With DFT-r2SCAN, we obtain for Ge: germanium with 3 O added, structure 901823 an energy from the start of -4.87 eV.
Calculations on Si: silicon with 1 B and 2 P added, and 2 Si removed, in charge state +1, structure 8b920b with PBEsol yield an energy from the start of -0.25 eV.
Calculations on GaN: GaN with 1 Mg, 2 O and 1 H added, and 1 N removed, in charge state −2, structure aa91ad with PBEsol yield an energy from the start of -0.13 eV.
With PBEsol, we obtain for SiC: 4H-SiC with 1 C and 2 N added, structure 9ebe34 an energy from the start of 0.32 eV.
With PBEsol, we obtain for ZrO2: monoclinic ZrO2 with 1 N and 3 H added, and 2 O removed, in charge state +2, structure adc0dd an energy from the start of -3.96 eV.
With DFT-r2SCAN, we obtain for HfO2: monoclinic HfO2 with 1 Mg and 1 O added, in charge state +2, structure 644dd8 an energy from the start of -0.37 eV.
With DFT-r2SCAN, we obtain for SiO2: α-quartz with 1 N and 3 H added, in charge state +1, structure 0f9bcb an energy from the start of -6.92 eV.